compound & case & functional & remark & result \\
\hline
amorphous InZnO_x (In/Zn = 1/1) & metal atom (of those within 4 Å) whose 1s level changes most at an O vacancy (charge +2) & r²SCAN ΔSCF & not checked against measurements; a learned potential made the glass; some sites include a lasting rearrangement of the glass & 1σ scatter in ΔE$_{B}$(Zn 2p) over 9 sites where the atom is Zn 0.32 eV \\
amorphous GaZnO_x (Ga/Zn = 1/2) & nearest metal to an H on metal at interstitial H (charge -1) & r²SCAN ΔSCF & not checked against measurements; a learned potential made the glass; some sites include a lasting rearrangement of the glass; most sites probably have a lower form & 1σ scatter in ΔE$_{B}$(Zn 2p) over 6 sites where the atom is Zn 0.35 eV \\
amorphous InGaZnO_x (In/Ga/Zn molar ratio 2/1/2) & metal atom (of those within 4 Å) whose 1s level changes most at interstitial H (charge +1) & r²SCAN ΔSCF & not checked against measurements; a learned potential made the glass; some sites aren't minima in HSE06; some sites include a lasting rearrangement of the glass & 1σ scatter in ΔE$_{B}$(Zn 2p) over 7 sites where the atom is Zn 0.22 eV \\
amorphous InZnO_x (In/Zn = 1/2) & metal with a share of the trapped electrons at interstitial H (charge -1; with two electrons trapped on metals) & LAK ΔSCF on r²SCAN geometries & not checked against measurements; a learned potential made the glass; most sites may ionize in a larger cell; most sites are probably less stable than at charge +1 & 1σ scatter in ΔE$_{B}$(Zn 2p) over 4 sites where the atom is Zn 0.28 eV \\
amorphous GaZnO_x (Ga/Zn = 1/5) & metal with a share of the trapped electrons at interstitial H (charge -1; with two electrons trapped on metals) & r²SCAN ΔSCF & not checked against measurements; a learned potential made the glass; some sites may ionize in a larger cell; most sites include a lasting rearrangement of the glass; most sites are probably less stable than at charge +1 & 1σ scatter in ΔE$_{B}$(Zn 2p) over 12 sites where the atom is Zn 0.31 eV \\
amorphous In-Zn oxide (In:Zn = 1:3) & nearest metal to an H on metal at interstitial H (charge -1) & LAK ΔSCF on r²SCAN geometries & not checked against measurements; a learned potential made the glass; some sites include a lasting rearrangement of the glass; most sites probably have a lower form & 1σ scatter in ΔE$_{B}$(Zn 2p) over 15 sites where the atom is Zn 0.21 eV \\
InGaZnO$_{4}$ (amorphous) & nearest metal to an H on metal at an O vacancy holding one H (charge -1; with two electrons trapped on metals) & HSE06 ΔSCF on r²SCAN geometries & not checked against measurements; a learned potential made the glass; some sites may ionize in a larger cell; some sites include a lasting rearrangement of the glass; most sites are probably less stable than at charge +1 & 1σ scatter in ΔE$_{B}$(Zn 2p) over 15 sites where the atom is Zn 0.20 eV \\